DFT results

Crystal & Method & Remark & Ec − EF at the interface [eV] & EF − Ev at the interface [eV] \\
\hline
hexagonal Zr(0001)/cubic GeTe(111) interface & r²SCAN+rVV10 with HSE06 band edges & this method failed a lab check: a barrier's change between two metals on one substrate & 0.04 & 0.24 \\